Calculated properties

With PBE0-D3(BJ)//ωB97X-D3(BJ), we obtain for the gas-phase dissociative electron attachment e⁻ + SiCl2(OMe2) → SiCl(OMe2) + Cl⁻ (remark: not checked against measurements) a thermochemical threshold energy at 0 K of 0.84 eV.
With PBEsol + Boltzmann transport with a constant mean free path, we obtain for ZrReSi (P-62m) (r2SCAN structure) (remark: not checked against measurements) a transverse orbital magnetoresistance Δρ/ρ (averaged over three axes, with field times mean free path at 100 T nm) of 1.6 %, a transverse orbital magnetoresistance Δρ/ρ (averaged over three axes, with field times mean free path at 1000 T nm) of 37 %, a longitudinal orbital magnetoresistance Δρ/ρ (averaged over three axes, with field times mean free path at 100 T nm) of 0.69 % and a longitudinal orbital magnetoresistance Δρ/ρ (averaged over three axes, with field times mean free path at 1000 T nm) of 9.4 %.
Calculations on the gas-phase reaction Zn(NiPr2)2 → Zn(NHiPr)(NiPr2) + propene with ωB97M-V//PBE0-D3(BJ) (remark: not checked against measurements) yield an activation enthalpy at 298 K (one step) of 257.6 kJ/mol, a Gibbs energy of activation at 298 K and 1 bar (one step) of 256 kJ/mol, a Gibbs energy of activation at 500 K and 1 bar (one step) of 255 kJ/mol and a Gibbs energy of activation at 700 K and 1 bar (one step) of 253 kJ/mol.
With r²SCAN, we obtain for the 11 O atoms (those within 4 Å of the defect) at an O vacancy (charge +2; the missing O was bonded to 2 Ga and 2 Zn; nearest metals Ga at 2.1 Å, Zn at 2.4 Å, Zn at 2.8 Å, Ga at 3.0 Å and Zn at 3.4 Å) in amorphous Ga-Zn oxide (Ga:Zn = 1:2) (remark: not checked against measurements; a learned potential made the glass; includes a lasting rearrangement of the glass; without the cell's charged background, about 0.2 eV higher per unit of positive charge) a mean initial-state O 1s binding-energy shift (relative to the same atoms without the defect) of 0.21 eV.
Calculations on an uncharged 180° domain wall in an SnS-type monolayer of SnS (at +4% strain along the armchair axis with the other axis held, started between two rows, two walls per 6 cells) with r2SCAN+rVV10 (remark: not checked against measurements; the wall may be at a saddle, and functionals differ widely) yield a wall energy (negative if stripes are preferred) of 77.79 meV/Å and a peak polar displacement between the walls as a share of the uniform layer's of 1.02.
Calculations on Se-site SH substitutional in a freestanding trigonal-prismatic (2H) WSe2 monolayer with rev-vdW-DF2 yield a most stable charge with Fermi level in mid gap of 1 e.
Calculations on Sn-substituted Pbca ZrO2 (antipolar orthorhombic), Sn/(all cations) = 37.5% (stress-free, one quasi-random Zr20Sn12O64 cell) with HSE06 on r2SCAN+rVV10 geometries (remark: not checked against measurements) yield a calculated band gap (counting any defect levels) of 4.56 eV.
Calculations on the point defect Sn_Hf in monoclinic hafnium(IV) oxide (#14) (neutral, averaged over directions) with PBEsol (partly with r2SCAN force constants) + T-matrix and Boltzmann transport (remark: the same calculation in r2SCAN missed its lab check; the host's anharmonic force constants fit less well than usual) yield a threshold defect concentration (lowering the lattice thermal conductivity at 300 K by 10%) of 2.4e+20 cm⁻³.
With TASK on r2SCAN geometries, we obtain for Si (Fd-3m) with Ga on 1.56% of the Si sites (7.7×10²⁰ cm⁻³) (periodic array of neutral dopants, at the undoped r2SCAN lattice, no spin-orbit coupling) (remark: not checked against measurements) a band velocity relative to the undoped band's (corrected for the array's band folding, at the Fermi surface) of 0.99, a spectral weight kept by the unfolded band (at the Fermi surface) of 89 %, a share of the band on Ga (at the Fermi surface) of 6.4 % and a share of the band on the replaced atom before doping (at the Fermi surface) of 1.6 %.
With LAK, we obtain for δ-Ga3Ni5 (with the a axis shorter than b) (remark: not checked against measurements) a Fermi surface area summed over both spins of 23.1 Å⁻², a mean Fermi velocity of 4.34 ×10⁵ m/s and a density of states at the Fermi level of 0.466 states/(eV atom).
With r2SCAN+rVV10//rev-vdW-DF2, we obtain for Al(CH3CH(CH2)CH3)2(Me-amd) on Al/Ir-terminated IrAl(110) (Me-amd: N,N'-dimethylacetamidinate) (remark: the same calculation in rev-vdW-DF2 missed its lab check on binding energies) a harmonic free energy of adsorption at 10 Pa (200 °C) of -0.95 eV, a harmonic free energy of adsorption at 10 Pa (300 °C) of -0.59 eV and a harmonic free energy of adsorption at 10 Pa (400 °C) of -0.23 eV.
Calculations on a Zn atom (neighbours O at 1.86, 1.91, 2.05 and 2.06 Å; nearest metal Zn at 2.71 Å; 4.7 Å from the defect) at an O vacancy (charge +1; the missing O was bonded to 4 Zn; nearest metals Zn at 1.7 Å, Zn at 2.0 Å, Zn at 2.4 Å, Zn at 2.5 Å and Zn at 3.4 Å) in a-InZnO (In:Zn = 1:3) with HSE06 on r2SCAN geometries (remark: a learned potential made the glass; this form is never the stable one in HSE06) yield a net s spin on the atom (in its PAW sphere) of 0.004 electrons, a net p spin on the atom (in its PAW sphere) of 0.004 electrons and a net d spin on the atom (in its PAW sphere) of 0.001 electrons.